Fr₂VSeS₂ (C2/m) by r2SCAN+rVV10 shifted to the HSE06 gap -> b-axis refractive index at 589 nm 2.04, n(589 nm) at 4° from the a axis 2.30, refractive index n for 589 nm light polarised almost normal to the a–b plane 2.50
La₂SeSF₂ (P4mm) by r2SCAN shifted to the HSE06 gap -> n(E ⊥ c) at 589 nm 2.56, real part of the refractive index for E ∥ c at 589 nm 2.35
C₈H₁₀N₆O₅ (P2₁) by r2SCAN+rVV10 shifted to the HSE06 gap -> b-axis refractive index at 589 nm 1.76, n(589 nm) at 13° from the a axis 1.90, principal refractive index at 589 nm (axis inclined 37° to c) 1.93
C₆H₆N₄NiS₂ (P2₁2₁2₁) by r2SCAN+rVV10 shifted to the HSE06 gap -> refractive index at 589 nm for light polarized along a 1.89, b-axis refractive index at 589 nm 1.88, real part of the refractive index for E ∥ c at 589 nm 1.75
CrPaRuO₆ (P3̄1c) by r2SCAN+U shifted to the HSE06 gap -> n(E ⊥ c) at 589 nm 1.77, real part of the refractive index for E ∥ c at 589 nm 1.25
Ra2MnB6O12 (R-3) by r2SCAN+U shifted to the HSE06 gap -> n(E ⊥ c) at 589 nm 1.74, real part of the refractive index for E ∥ c at 589 nm 1.65
K₂NiPuO₆ (I4/mmm) by r2SCAN+U shifted to the HSE06 gap -> n(E ⊥ c) at 589 nm 2.53, real part of the refractive index for E ∥ c at 589 nm 2.48
BaPdO₂ (Cmcm) by r2SCAN shifted to the HSE06 gap -> refractive index at 589 nm for light polarized along a 2.25, b-axis refractive index at 589 nm 2.12, real part of the refractive index for E ∥ c at 589 nm 2.49
Rb4H4Te2O10·10H2O (P-1) by r2SCAN shifted to the HSE06 gap -> refractive index at 589 nm in a direction 39° from the b axis 1.55, principal refractive index at 589 nm (axis inclined 48° to c) 1.57, principal refractive index at 589 nm (axis inclined 42° to c) 1.58
Rb2KPuF6 (P21/c) by r2SCAN shifted to the HSE06 gap -> principal refractive index at 589 nm (axis inclined 12° to c) 1.44, b-axis refractive index at 589 nm 1.45, n(589 nm) at 23° from the a axis 1.45
Fe₂PaWO₈ (I4̄m2) by r2SCAN+U shifted to the HSE06 gap -> n(E ⊥ c) at 589 nm 2.43, real part of the refractive index for E ∥ c at 589 nm 2.48
CsNa₂BSe₃ (Pmmn) by r2SCAN+rVV10 shifted to the HSE06 gap -> refractive index at 589 nm for light polarized along a 2.18, b-axis refractive index at 589 nm 1.90, real part of the refractive index for E ∥ c at 589 nm 2.19
C16H14BrNO4 (P21) by r2SCAN+rVV10 shifted to the HSE06 gap -> refractive index along a* (λ = 589 nm) 1.72, real part of the refractive index for E ∥ c at 589 nm 1.77, b-axis refractive index at 589 nm 1.78
Ba₂AlTiTe₅ (Cmc2₁) by r2SCAN+rVV10 shifted to the HSE06 gap -> refractive index at 589 nm for light polarized along a 2.81, b-axis refractive index at 589 nm 2.99, real part of the refractive index for E ∥ c at 589 nm 2.88
C14H16N2O5S (P-1) by r2SCAN+rVV10 shifted to the HSE06 gap -> principal refractive index at 589 nm (axis inclined 24° to c) 1.51, n(589 nm) at 29° from the a axis 1.89, refractive index at 589 nm in a direction 30° from the b axis 2.00
C5H9Al3FN2O12P3 (P-1) by r2SCAN+rVV10 shifted to the HSE06 gap -> principal refractive index at 589 nm (axis inclined 56° to c) 1.51, n(589 nm) at 27° from the a axis 1.60, refractive index at 589 nm in a direction 35° from the b axis 1.61
Cs₃PdBr₅ (P4/mbm) by r2SCAN+rVV10 shifted to the HSE06 gap -> n(E ⊥ c) at 589 nm 1.84, real part of the refractive index for E ∥ c at 589 nm 1.94
As₂OS₂ (P1̄) by r2SCAN+rVV10 shifted to the HSE06 gap -> principal refractive index at 589 nm (axis inclined 24° to c) 2.72, n(589 nm) at 50° from the a axis 2.91, refractive index at 589 nm in a direction 9° from the b axis 3.04
Rb₂VI₄Cl₂ (C2/m) by r2SCAN+U+rVV10 shifted to the HSE06 gap -> principal refractive index at 589 nm (axis inclined 57° to c) 1.32, refractive index at 589 nm in a direction 8° from the b axis 2.03, n(589 nm) at 17° from the a axis 2.31
C₆H₄LiNO₃ (C2/c) by r2SCAN+rVV10 shifted to the HSE06 gap -> b-axis refractive index at 589 nm 1.53, principal refractive index at 589 nm (axis inclined 21° to c) 1.87, n(589 nm) at 12° from the a axis 2.15
Ti₂OsPtSb₂ (I4̄2d) by r2SCAN shifted to the HSE06 gap -> n(E ⊥ c) at 589 nm 5.32, real part of the refractive index for E ∥ c at 589 nm 5.29
C₇H₆CoN₄ (C2/c) by r2SCAN+rVV10 shifted to the HSE06 gap -> b-axis refractive index at 589 nm 1.63, principal refractive index at 589 nm (axis inclined 48° to c) 1.67, n(589 nm) at 20° from the a axis 1.81
CeTh₃S₈ (I4/mmm) by r2SCAN shifted to the HSE06 gap -> n(E ⊥ c) at 589 nm 3.65, real part of the refractive index for E ∥ c at 589 nm 3.70
HoBr₂Cl (C2/m) by r2SCAN+rVV10 shifted to the HSE06 gap -> principal refractive index at 589 nm (axis inclined 40° to c) 1.83, b-axis refractive index at 589 nm 1.85, n(589 nm) at 20° from the a axis 1.89
MgRuF₆ (R3̄) by r2SCAN shifted to the HSE06 gap -> n(E ⊥ c) at 589 nm 1.64, real part of the refractive index for E ∥ c at 589 nm 1.66
C₁₅H₁₁ClN₂O₃ (P1̄) by r2SCAN+rVV10 shifted to the HSE06 gap -> refractive index at 589 nm in a direction 53° from the b axis 1.58, n(589 nm) at 26° from the a axis 1.79, refractive index at 589 nm in a direction 39° from the b axis 1.91
BaCoRuO₆ (P312) by r2SCAN+U shifted to the HSE06 gap -> n(E ⊥ c) at 589 nm 2.90, real part of the refractive index for E ∥ c at 589 nm 2.58
Na₂HfGeSe₄ (P2/m) by r2SCAN shifted to the HSE06 gap -> refractive index at 589 nm normal to the ab plane 2.78, b-axis refractive index at 589 nm 4.13, refractive index at 589 nm for light polarized along a 4.48
KLiTeCl₆ (P312) by r2SCAN+rVV10 shifted to the HSE06 gap -> n(E ⊥ c) at 589 nm 2.07, real part of the refractive index for E ∥ c at 589 nm 2.04
Ba₅Re₃O₁₅(NO₃) (P6₃cm) by r2SCAN shifted to the HSE06 gap -> n(E ⊥ c) at 589 nm 2.06, real part of the refractive index for E ∥ c at 589 nm 1.95
VP2O7 (P-1) by r2SCAN+U shifted to the HSE06 gap -> refractive index at 589 nm in a direction 15° from the b axis 1.76, n(589 nm) at 9° from the a axis 1.84, principal refractive index at 589 nm (axis inclined 30° to c) 2.00
C₁₀H₈Cl₂I₂N₂Pt (C2/c) by r2SCAN+rVV10 shifted to the HSE06 gap -> b-axis refractive index at 589 nm 1.84, principal refractive index at 589 nm (axis inclined 9° to c) 2.00, principal refractive index at 589 nm (axis close to the bc-plane normal) 2.22